With HSE, we obtain for orthorhombic Hf2N2S in #71 a theoretical band gap of 3.20 eV. With HSE06+D3, we obtain for orthorhombic Bi4As2S3 in #62 a theoretical band gap of 0.53 eV.